First-principles data

| crystal | case | functional | remark | result |
|---|---|---|---|---|
| Sc/Sb co-substituted rutile TiO₂ (1 Sc and 1 Sb per 8 f.u., each replacing one Ti) | lowest arrangement found, stress-free, space group C2/m, the ideal rutile cell's axes a ≤ b, single domain at 0 K and fixed strain | PBEsol | the same calculation in r2SCAN+rVV10 missed its lab check; undoped rutile TiO2 comes out much too soft | static relative permittivity εr (lowest principal value) 43.9; middle eigenvalue of ε_static 105; static relative permittivity εr (maximum principal value) 264 |
| perovskite SrTiO3 with 2 Y for Sr and 2 Al for Ti in 8 formula units | one quasi-random cell, stress-free, space group P1, pseudocubic axes a ≤ b ≤ c, single domain at 0 K and fixed strain | PBEsol | the same calculation in r2SCAN+rVV10 missed its lab check; the cell is polar, so this may be a frozen ferroelectric's response; omits the quantum motion that keeps real SrTiO3 non-polar | static relative permittivity εr (lowest principal value) 59.3; middle eigenvalue of ε_static 85.6; static relative permittivity εr (maximum principal value) 105 |
| anatase-phase TiO₂ in which 1 Gd and 1 Ta replace Ti atoms in a cell of 8 formula units | lowest arrangement found, stress-free, space group P1, the ideal anatase cell's axes a ≤ b, single domain at 0 K and fixed strain | PBEsol | the same calculation in r2SCAN+rVV10 missed its lab check; the cell is polar, so this may be a frozen ferroelectric's response | static relative permittivity εr (lowest principal value) 22.9; middle eigenvalue of ε_static 55.5; static relative permittivity εr (maximum principal value) 58.0 |
| Ruddlesden-Popper Sr3Ti2O7 with 1 Zr for Ti in 2 formula units | stress-free, space group C2, the ideal Ruddlesden-Popper cell's axes a ≤ b, single domain at 0 K and fixed strain | PBEsol | the same calculation in r2SCAN+rVV10 missed its lab check; a very soft mode makes the permittivity uncertain along one axis; functionals disagree over twofold along one direction; the cell is polar, so this may be a frozen ferroelectric's response; its symmetry isn't settled | static relative permittivity εr (lowest principal value) 28.2; middle eigenvalue of ε_static 380; lower bound on the highest principal static permittivity 290 |
| perovskite BaTiO3 with 2 interstitial H and 1 Ba vacancy in 8 formula units | lowest arrangement found, stress-free, space group P1, pseudocubic axes a ≤ b ≤ c, single domain at 0 K and fixed strain | LDA | the same calculation in r2SCAN+rVV10 missed its lab check; the cell is polar, so this may be a frozen ferroelectric's response | static relative permittivity εr (lowest principal value) 31.1; middle eigenvalue of ε_static 42.8; static relative permittivity εr (maximum principal value) 95.9 |
| perovskite SrTiO₃/BaZrO₃ (111) superlattice | 3 and 1 cation planes in turn, stress-free, space group P1, pseudocubic axes a ≤ b ≤ c, single domain at 0 K and fixed strain | LDA | the same calculation in r2SCAN+rVV10 missed its lab check; functionals disagree on how polar it is; the cell is polar, so this may be a frozen ferroelectric's response; omits the quantum motion that keeps real SrTiO3 non-polar | static relative permittivity εr (lowest principal value) 160; middle eigenvalue of ε_static 195; static relative permittivity εr (maximum principal value) 273 |
| a (110) superlattice of perovskite SrTiO3 and LaAlO3 | 1 and 1 cation planes in turn, stress-free, space group Pmma, pseudocubic axes a ≤ b, single domain at 0 K and fixed strain | r2SCAN+rVV10 with PBEsol's Born charges and ε∞ | this method missed its lab check; omits the quantum motion that keeps real SrTiO3 non-polar | static relative permittivity εr (lowest principal value) 25.3; middle eigenvalue of ε_static 46.8; static relative permittivity εr (maximum principal value) 49.0 |
| anatase TiO2 with 4 In for Ti and 4 Ta for Ti in 8 formula units | lowest arrangement found, stress-free, space group P2/c, the ideal anatase cell's axes a ≤ b, single domain at 0 K and fixed strain | PBEsol | the same calculation in r2SCAN+rVV10 missed its lab check | static relative permittivity εr (lowest principal value) 10.7; middle eigenvalue of ε_static 12.4; static relative permittivity εr (maximum principal value) 13.6 |
| rutile-structured TiO₂ | (101) film clamped to the lattice of IrO2, space group P21/c, the ideal rutile cell's axes, single domain at 0 K and fixed strain | r2SCAN+rVV10 with PBEsol's Born charges and ε∞ | this method missed its lab check; functionals disagree over twofold along one direction; undoped rutile TiO2 comes out much too soft | static relative permittivity εr (lowest principal value) 166; middle eigenvalue of ε_static 248; static relative permittivity εr (maximum principal value) 334 |
| TiO₂ in the rutile structure with Al on 2 of the Ti sites and 1 O site left vacant in 8 formula units | lowest arrangement found, stress-free, space group Cm, the ideal rutile cell's axes a ≤ b, single domain at 0 K and fixed strain | PBEsol | the same calculation in r2SCAN+rVV10 missed its lab check; a lower form of the rutile cell exists; undoped rutile TiO2 comes out much too soft | static relative permittivity εr (lowest principal value) 28.2; middle eigenvalue of ε_static 29.4; static relative permittivity εr (maximum principal value) 78.3 |
| TiO₂ in the rutile structure with Sc on 2 of the Ti sites and 1 O site left vacant in 8 formula units | lowest arrangement found, (001) film at 0% biaxial strain, space group Imm2, the ideal rutile cell's axes a ≤ b, single domain at 0 K and fixed strain | PBEsol | the same calculation in r2SCAN+rVV10 missed its lab check; undoped rutile TiO2 comes out much too soft | static relative permittivity εr (lowest principal value) 19.2; middle eigenvalue of ε_static 41.3; static relative permittivity εr (maximum principal value) 59.4 |
| Sc/Mo co-substituted rutile TiO₂ (2 Sc and 1 Mo per 8 f.u., each replacing one Ti) | lowest arrangement found, stress-free, space group Imm2, the ideal rutile cell's axes a ≤ b, single domain at 0 K and fixed strain | r2SCAN+rVV10 with PBEsol's Born charges and ε∞ | this method missed its lab check; the cell is polar, so this may be a frozen ferroelectric's response; undoped rutile TiO2 comes out much too soft | static relative permittivity εr (lowest principal value) 21.2; middle eigenvalue of ε_static 49.3; static relative permittivity εr (maximum principal value) 85.9 |
| TiO₂ in the rutile structure with Sc on 2 of the Ti sites and 1 O site left vacant in 8 formula units | lowest arrangement found, (110) film clamped to the lattice of SnO2, space group Cm, the ideal rutile cell's axes a ≤ b, single domain at 0 K and fixed strain | r2SCAN+rVV10 with PBEsol's Born charges and ε∞ | this method missed its lab check; for one orientation of the dopants; the cell is polar, so this may be a frozen ferroelectric's response; undoped rutile TiO2 comes out much too soft | static relative permittivity εr (lowest principal value) 28.7; middle eigenvalue of ε_static 70.8; static relative permittivity εr (maximum principal value) 79.6 |
| perovskite-type PrScO₃ | stress-free, space group Pnma, pseudocubic axes a ≤ b ≤ c, single domain at 0 K and fixed strain | PBEsol | - | static relative permittivity εr (lowest principal value) 23.5; middle eigenvalue of ε_static 25.2; static relative permittivity εr (maximum principal value) 27.3 |
| TiO₂ in the rutile structure with Sc on 2 of the Ti sites and 1 O site left vacant in 8 formula units | lowest arrangement found, (110) film clamped to the lattice of IrO2, space group Imm2, the ideal rutile cell's axes a ≤ b, single domain at 0 K and fixed strain | PBEsol | the same calculation in r2SCAN+rVV10 missed its lab check; for one orientation of the dopants; undoped rutile TiO2 comes out much too soft | static relative permittivity εr (lowest principal value) 19.1; middle eigenvalue of ε_static 41.9; static relative permittivity εr (maximum principal value) 61.3 |
| Ba-substituted perovskite SrTiO₃ (5 Ba on Sr sites per 8 formula units) | one quasi-random cell, stress-free, space group Cm, pseudocubic axes a ≤ b ≤ c, single domain at 0 K and fixed strain | r2SCAN+rVV10 with PBEsol's Born charges and ε∞ | this method missed its lab check; functionals disagree over twofold along one direction; the cell is polar, so this may be a frozen ferroelectric's response; omits the quantum motion that keeps real SrTiO3 non-polar | static relative permittivity εr (lowest principal value) 48.2; middle eigenvalue of ε_static 101; static relative permittivity εr (maximum principal value) 103 |
| superlattice of alternating (111) layers of rock-salt SrO and BaO | 2 and 1 cation planes in turn, stress-free, space group P-3m1, pseudocubic axes a ≤ b ≤ c, single domain at 0 K and fixed strain | PBEsol | not checked against measurements | static relative permittivity εr (lowest principal value) 28.2; middle eigenvalue of ε_static 30.5; static relative permittivity εr (maximum principal value) 30.5 |
| perovskite-type BaTiO₃ | (001) film at -1% biaxial strain, space group P4mm, pseudocubic axes a ≤ b, single domain at 0 K and fixed strain | LDA | the same calculation in r2SCAN+rVV10 missed its lab check; functionals give different space groups; the cell is polar, so this may be a frozen ferroelectric's response | static relative permittivity εr (lowest principal value) 35.0; middle eigenvalue of ε_static 810; static relative permittivity εr (maximum principal value) 910 |
| Al-substituted CaTiO₃ perovskite (2 Al replacing Ti, 1 O vacancy, 8-f.u. cell) | lowest arrangement found, stress-free, space group P1, pseudocubic axes a ≤ b ≤ c, single domain at 0 K and fixed strain | PBEsol | the same calculation in r2SCAN+rVV10 missed its lab check; a very soft mode makes the permittivity uncertain along one axis; the cell is polar, so this may be a frozen ferroelectric's response; r2SCAN+rVV10 overestimates undoped CaTiO3's permittivity | static relative permittivity εr (lowest principal value) 63.4; middle eigenvalue of ε_static 82.1; static relative permittivity εr (maximum principal value) 224 |
| Ca-substituted perovskite SrTiO₃ (4 Ca on Sr sites per 8 formula units) | one quasi-random cell, (110) film at +2% biaxial strain, space group P1, pseudocubic axes a ≤ b, single domain at 0 K and fixed strain | LDA | the same calculation in r2SCAN+rVV10 missed its lab check; the perovskite cell's tilts and polarity may come from its cation order; for one orientation of the dopants; the cell is polar, so this may be a frozen ferroelectric's response; omits the quantum motion that keeps real SrTiO3 non-polar | static relative permittivity εr (lowest principal value) 45.2; middle eigenvalue of ε_static 138; static relative permittivity εr (maximum principal value) 339 |
| SrTiO₃ (perovskite, 4 f.u.) with 1 Mg-for-Ti and 1 W-for-Ti substitutions | lowest arrangement found, stress-free, space group P-1, pseudocubic axes a ≤ b ≤ c, single domain at 0 K and fixed strain | PBEsol | the same calculation in r2SCAN+rVV10 missed its lab check; functionals disagree over twofold along one direction; omits the quantum motion that keeps real SrTiO3 non-polar | static relative permittivity εr (lowest principal value) 136; middle eigenvalue of ε_static 268; static relative permittivity εr (maximum principal value) 290 |
| TiO₂ in the rutile structure with Y on 2 of the Ti sites and 1 O site left vacant in 24 formula units | lowest arrangement found, stress-free, space group P1, the ideal rutile cell's axes a ≤ b, single domain at 0 K and fixed strain | LDA | the same calculation in r2SCAN+rVV10 missed its lab check; the rutile cell can't hold a distortion that may lower it; a very soft mode makes the permittivity uncertain along one axis; the cell is polar, so this may be a frozen ferroelectric's response; undoped rutile TiO2 comes out much too soft | static relative permittivity εr (lowest principal value) 74.6; middle eigenvalue of ε_static 93.8; static relative permittivity εr (maximum principal value) 315 |
| anatase TiO₂:S (1 S_O per 8 f.u.) | stress-free, space group P1, the ideal anatase cell's axes a ≤ b, single domain at 0 K and fixed strain | r2SCAN+rVV10 with PBEsol's Born charges and ε∞ | this method missed its lab check; functionals give different space groups; the cell is polar, so this may be a frozen ferroelectric's response | static relative permittivity εr (lowest principal value) 30.7; middle eigenvalue of ε_static 43.5; static relative permittivity εr (maximum principal value) 84.5 |
| perovskite-type NaTaO₃ | (001) film at -1% biaxial strain, space group Pnma, pseudocubic axes a ≤ b, single domain at 0 K and fixed strain | r2SCAN+rVV10 with PBEsol's Born charges and ε∞ | this method missed its lab check; the soft mode is very sensitive to the pseudopotentials | static relative permittivity εr (lowest principal value) 83.9; middle eigenvalue of ε_static 89.4; static relative permittivity εr (maximum principal value) 185 |